Calculated properties

Compound & Symmetry & Case & Theory & Remark & Result \\
\hline
gas-phase oxidative addition Rh(acac)(CO) + N2H4 → Rh(acac)(NH2)2(CO) & - & acac: acetylacetonate & r2SCAN-D4//ωB97X-D3(BJ) & the same calculation in ωB97M-V missed its lab check on activation energies; spin-contaminated & activation enthalpy at 298 K (from separated reactants, singlet path) -10.0 kJ/mol \\
polar Pca2₁ phase of Hf0.5Zr0.5O2 with 12.5 cat.% Nb and N on 6.25% of anion sites & - & stress-free, one Hf14Zr14Nb4O60N4 SQS, most favourable unconstrained ferroelectric reversal path identified in a cell of 32 f.u. & r²SCAN & not checked against measurements & switching barrier 47.8 meV per formula unit \\
disordered RuO2 layer on Ru(0001), with 3.8 OH per nm² (a model of ruthenium's native oxide) & - & reaction OH* + BuPO3H2 → O2P(OH)Bu* + H2O (BuPO3H2 = butylphosphonic acid), 1.57 nm² cell & optB88-vdW//r2SCAN+rVV10 & not checked against measurements; its electronic state is in doubt; one patch of a glass that a learned potential made; the path is probably at a poor site & reaction energy (from the separated reactants to the adsorbed products) -1.87 eV; reaction energy (from the separated reactants to the separated products) -0.74 eV; desorption energy of the gaseous product 1.14 eV \\
parallel bilayer of HfS2 on H-MoTe2 midway between AbA BcA and AbA CaB stacking & - & bottom-up stacking notation, uppercase anions, strained into a commensurate 1×1 cell & LDA & not checked against measurements; rough, as the gap is nearly or fully closed & energy relative to AbA BcA stacking 38.39 meV per unit cell; interlayer spacing between the facing atomic planes 3.193 Å; electrostatic potential step (vacuum above minus below) -354.1 mV \\
(0001) face of beta-Si3N4 carrying 6.0 NH2 sites and 6.0 NH sites per nm² & - & band of the scissor of NH2 bonded to Si (6 modes per cell) at the reacting site after the step N-H* + MoCl5 → N-MoCl4* + HCl, 1.5 nm² per periodic cell & GGA-PBEsol & such values missed their lab check in r2SCAN+rVV10; the product may have lower forms & harmonic wavenumber (intensity-weighted mean) 1466 cm-1 \\
InGaZnO4 (amorphous, low density, 4.75 g/cm³) & - & O atom (bonded to 2 In and 1 Zn at 1.93 to 2.12 Å), sample 4, generated by quenching, no defect introduced & LAK on r2SCAN geometries & such values missed their lab check; a learned potential made the glass & quadrupole coupling C_Q of ¹⁷O 4.53 MHz \\
nanosheet of WS2 with 5 layers arranged as AbA BcB AbA CaC AcA & - & stacking sequence read from the bottom up, capital letters denote anions & HSE06 on r2SCAN+rVV10 geometries & not checked against measurements & valence band maximum relative to the vacuum above (at Γ) -5.467 eV; share of the valence band maximum on layer 1 from the bottom 9 %; share of the valence band maximum on layer 2 from the bottom 38 %; share of the valence band maximum on layer 3 from the bottom 36 %; share of the valence band maximum on layer 4 from the bottom 14 %; share of the valence band maximum on layer 5 from the bottom 2 % \\
4H-CSi & - & F at the C position, polytype 4H, defect charge -1, C position with 4-fold Si coordination at 1.88-1.90 Å & r²SCAN & such values missed their lab check & initial-state C 1s binding-energy shift from the perfect crystal (one atom 2.6 Å from the defect's centre, the lower in value of 2 sorts there) -0.47 eV; initial-state C 1s binding-energy shift from the perfect crystal (mean over 2 atoms 2.6 Å from the defect's centre, the higher in value of 2 sorts there) -0.30 eV; initial-state C 1s binding-energy shift from the perfect crystal (one atom 2.9 Å from the defect's centre) 0.10 eV; initial-state C 1s binding-energy shift from the perfect crystal (one atom 3.0 Å from the defect's centre) 0.06 eV; initial-state C 1s binding-energy shift from the perfect crystal (one atom 3.1 Å from the defect's centre) 0.05 eV; initial-state C 1s binding-energy shift from the perfect crystal (one atom 3.2 Å from the defect's centre) -0.38 eV \\
the gas-phase reaction WCl5 + Si(OH)(CH3)(OSiH3)2 → W(OSi(CH3)(OSiH3)2)Cl4 + HCl & - & second reactant: a molecular model of a silanol beside a methyl; surface modeled: a low-k organosilicate & transition-state theory with Eckart tunneling on r2SCAN-D4//ωB97X-D3(BJ) & not checked against measurements; overstated, as the saddle lies below the reactants; strong spin-orbit coupling is left out & log10 of the rate constant in cm³ molecule⁻¹ s⁻¹ (100 °C, high-pressure limit) -13.8; log10 of the rate constant in cm³ molecule⁻¹ s⁻¹ (200 °C, high-pressure limit) -14.4; log10 of the rate constant in cm³ molecule⁻¹ s⁻¹ (300 °C, high-pressure limit) -14.8; log10 of the rate constant in cm³ molecule⁻¹ s⁻¹ (400 °C, high-pressure limit) -15.0 \\
gas-phase dissociation tmeda → (CH3)2NCH2CH2 + NMe2 & - & parent molecule: tetramethylethylenediamine & B2GP-PLYP-D3(BJ)//ωB97X-D3(BJ) & not checked against measurements & bond dissociation energy at 0 K 3.19 eV \\
Ti(CH3C(CH3)O) adsorbed on Al-terminated γ-TiAl(110) & - & - & optB88-vdW//rev-vdW-DF2 & the same calculation in rev-vdW-DF2 missed its lab check & formation energy (against Ti(s), CH4(g), H2O(g) and H2(g)) 1.01 eV \\
gaseous CaI2 & - & - & PBE0-D3(BJ) & - & dipole moment 0.01 D; HOMO energy -7.37 eV; computed HOMO-LUMO gap 5.08 eV; zero-point energy 2.9 kJ/mol; standard entropy at 298 K 319 J/(mol K); harmonic wavenumber of the strongest infrared band 313 cm-1 \\
HfZrO4 & Pc & Ag migration by the interstitial mechanism, an ordered alloy, path: the lowest for long-range travel along one line, charge +1 & r²SCAN & a rival form or path lies close; it may have changed its form; not checked against measurements & migration barrier at -2% biaxial strain in the (001) plane 1.597 eV \\
the gas-phase reaction HfCp2Cl2 + Si(OH)3(Si(OH)3) → Hf(Si(OH)3)Cp2Cl + SiCl(OH)3 & - & second reactant: a molecular model of an oxygen vacancy, which is an Si-Si bond; surface modeled: silica & ωB97X-D3(BJ) & - & Hf-Cl distance (reacting bond in the first reactant) 2.41 Å; Hf-Cl Mayer bond order (reacting bond in the first reactant) 1.03; Hirshfeld charge on the Hf in the first reactant 0.51 e; Si-Si distance (reacting bond in the second reactant) 2.32 Å; Si-Si Mayer bond order (reacting bond in the second reactant) 0.88; Hirshfeld charge on the Si at the reaction site in the second reactant 0.42 e \\
the gas-phase dissociative ionization e⁻ + HfCl3(acac) → HfCl3⁺ + acac + 2 e⁻ & - & acac: acetylacetonato & ωB97M-V//ωB97X-D3(BJ) & not checked against measurements & thermochemical threshold energy at 0 K 13.37 eV \\
SiI3* dissociation to SiI2* and I* on the Co/Si-terminated CoSi(100) surface at a preadsorbed O coverage of 7.7 nm⁻² & - & slab cell with a surface area of 1.17 nm² & r2SCAN+rVV10//rev-vdW-DF2 & the same calculation in rev-vdW-DF2 missed its lab check on clean surfaces' barriers; the surface itself rearranges; the energy of spin polarization is rev-vdW-DF2's; the layer rearranges into a lower form than its reference; the layer rearranges into a higher form than its reference, and a lower one may exist; the layer has a lower arrangement that the search missed; the saddle has no imaginary mode on a rigid slab; the slab's lower magnetic state isn't used & reverse activation barrier from the separately adsorbed products 0.98 eV \\
reaction SiOCH(CH3)2* → CH3CH(CH3)O* + Si* on Si-terminated C49-TiSi2(021) (axes a < c < b) & - & - & harmonic transition-state theory on optB88-vdW//rev-vdW-DF2 & the same calculation in rev-vdW-DF2 missed its lab check on barriers & log10 of the forward rate constant in s⁻¹ (200 °C) 2.9; log10 of the forward rate constant in s⁻¹ (300 °C) 4.6; log10 of the forward rate constant in s⁻¹ (400 °C) 5.8; log10 of the backward rate constant in s⁻¹ (300 °C, per site at unit coverages) 1.9 \\
fcc Cu(111) under a thin melt-quenched SiC layer & - & layer of 43 atoms per nm², mean of 2 samples, 89 Å² surface cell & r2SCAN + Boltzmann transport & this method missed its lab check; a learned potential made the layer & diffuseness 1 - p of electron scattering (share of drift momentum lost, 0 if specular) 1.061; added resistivity times thickness per surface of a thick film 12.38 μΩ cm nm \\
zinc-blende AlAs & - & O at the As position, charge -1, atom: Al with 1 O at 1.98 Å, 3 As at 2.62 to 2.86 Å and 1 Al at 2.75 Å, 2.0 Å from the defect & r2SCAN ΔSCF & such values missed their lab check, which had only other elements & core-level Al 2p binding-energy shift (relative to the perfect crystal) 0.04 eV; initial-state part of the Al 2p shift (relative to the perfect crystal) 0.10 eV; final-state (screening) part of the Al 2p shift (relative to the perfect crystal) -0.06 eV \\
clean Ru(0001) & - & N atom (in C8H24N4Ta; bonded to 2 C and Ta, and to Ru of the surface; N-C 1.46 Å, N-Ta 2.32 Å, N-surface Ru 2.15 Å) of reacted Ta(NMe2)5 (split into C8H24N4Ta (on Ru) and C2H6N (on Ru)), at a coverage of 0.99/nm² & RPBE ΔSCF on r2SCAN+rVV10 geometries & its lab check passed, but had no case like this; other products may be lower & core-level N 1s binding energy (from the Fermi level, calibrated to one measured line) 398.52 eV \\
AlN (wurtzite), B content 12.5% of cation sites & - & relaxed lattice parameters and positions (zero stress), one Al42B6N48 SQS, no configurational averaging & HSE & - & static permittivity perpendicular to c (at fixed strain) 8.28; static permittivity along c (at fixed strain) 9.66 \\
amorphous SiOCN with 11 at.% H (Si40O40N18C10H14 model) & - & reaction Si-C + H2 → Si-H + H-C of one molecule with one Si-C bond, at one 1.98 Å bond picked for a low transition state, with the attacked Si bonded to 2 O, 1 N and 1 C, and the leaving C to 2 H and 2 Si at angles of 97°, 109° and 140° to the bond & PBE0-D3(BJ) on r2SCAN+rVV10 geometries & barely checked against measurements; the glass is a bond-switching model; other bonds change too; probably about 0.2 eV too low, to judge by coupled cluster on molecules & transition-state energy (relative to the free gas and the empty glass) 1.62 eV; activation barrier (from the molecule's lowest state beside the bond) 1.78 eV \\
Cu3Au & Pm-3m & slip by 1/2[1-10] on (111), between atomic planes 2.16 Å apart & r²SCAN & - & slip vector length 2.640 Å \\
gaseous FeOCl & - & name: chlorooxoiron & ωB97X-D3(BJ) & a ground state's spin is unsure & harmonic wavenumber (mode 1 of 4 in ascending order) 66 cm-1; harmonic wavenumber (mode 2 of 4 in ascending order) 67 cm-1; harmonic wavenumber (mode 3 of 4 in ascending order) 412 cm-1; harmonic wavenumber (mode 4 of 4 in ascending order) 925 cm-1 \\
amorphous indium gallium zinc oxide with an atomic ratio of In:Ga:Zn = 1:2:1 & - & O atom (bonded to 2 In and 2 Ga; 3.87 Å from the defect) at an O vacancy (charge +2; the missing O was bonded to 1 In and 2 Ga; nearest metals In at 1.8 Å, Ga at 1.9 Å, Ga at 2.2 Å, Ga at 3.5 Å and Zn at 3.7 Å) & r²SCAN & such values missed their lab check; a learned potential made the glass; includes a lasting rearrangement of the glass; the sign means little, as η is near 1 & quadrupole coupling C_Q of ¹⁷O -1.63 MHz; field-gradient asymmetry η 0.99 \\
alpha-quartz SiO2 & P3221 & Ge on Si's site next to interstitial H, charge 0, spin 1/2, about C1 symmetry, nucleus: O with 1 Si at 1.62 Å and 1 Ge at 1.76 Å, 1.76 Å from the atom with the most spin & PBEsol on HSE06 geometries & this charge is never the stable one & isotropic ¹⁷O hyperfine coupling a -50.4 MHz; axial ¹⁷O hyperfine coupling b (A∥ = a + 2b) -21.4 MHz; quadrupole coupling eQVzz/h of ¹⁷O -5.33 MHz; net spin on the atom (in its Voronoi cell) 0.127 electrons \\
amorphous In-Ga-Zn oxide (In:Ga:Zn = 3:2:1) & - & Ga atom (bonded to 4 O; 3.28 Å from the defect) at an O vacancy holding two H (charge 0; as two H on metals; the missing O was bonded to 2 In and 1 Zn; nearest metals In at 2.0 Å, Zn at 2.3 Å, In at 2.4 Å, Ga at 2.8 Å and Ga at 3.4 Å) & r²SCAN & such values missed their lab check; a learned potential made the glass; the sign means little, as η is near 1 & quadrupole coupling C_Q of ⁷¹Ga 10.3 MHz; field-gradient asymmetry η 0.96 \\
cluster of 6 Rh atoms on the bare (0001) surface of α-Al2O3 & - & no reaction with the surface & HSE06+D3(BJ)//r2SCAN+rVV10 & the same calculation in r2SCAN+rVV10 missed its lab check; the program warned about an electronic state; the flat form isn't level & energy of the heaped or upright form less the flat-lying form 0.50 eV \\
CH3CO(a) → CH3C(a) + O(a) on the Pt(111) facet & - & - & optB88-vdW//rev-vdW-DF2 & not checked against measurements & reaction energy (each species adsorbed separately) 0.39 eV \\
zb-AlN:Y with Y on 25% of cation sites & - & relaxed lattice parameters and positions (zero stress), one Al36Y12N48 SQS, no configurational averaging & HSE06 on r2SCAN+rVV10 geometries & not checked against measurements & energy relative to the wurtzite phase 155.3 meV per formula unit \\
single In interstitial in amorphous SiO2 containing one OH group for every six Si atoms & - & ground-state site in each structural model, averaged over models & r²SCAN & not checked against measurements; the glass is a bond-switching model & transition level above valence band (+3/+2) 0.26 eV; transition level above valence band (+2/+1) 0.36 eV; transition level above valence band (+1/0) 4.98 eV \\
the gas-phase dissociative electron attachment e⁻ + PhPO3H2 → C6H6O2P⁻ (SMILES O=[P](O)c1ccccc1) + OH & - & parent molecule: phenylphosphonic acid & r2SCAN-D4//ωB97X-D3(BJ) & not checked against measurements & thermochemical threshold energy at 0 K 2.90 eV \\